Computed values

NdLiGeO4 [Pbcn]
functional: r²SCAN
electronic permittivity: 3.69
ionic permittivity: 9.78
refractive index: 1.92
birefringence: 0.012
reflectance below the gap: 0.099
electronic polarisability: 9.31 Å³ per formula unit

MoGaSr4O8 [Cmmm]
functional: r2SCAN+U and HSE06
remark: has imaginary modes
electronic permittivity: 4.02
refractive index: 2.01
birefringence: 0.023
reflectance below the gap: 0.112
electronic polarisability: 23.1 Å³ per formula unit
highest polar longitudinal frequency: 765 cm-1

BaAsF7 [P-1]
functional: HSE06
electronic permittivity: 2.14
refractive index: 1.46
birefringence: 0.028
reflectance below the gap: 0.036
electronic polarisability: 8.33 Å³ per formula unit

CsLiSO3·2H2O [Cm]
functional: HSE06
electronic permittivity: 2.33
refractive index: 1.53
birefringence: 0.022
reflectance below the gap: 0.043
electronic polarisability: 11.1 Å³ per formula unit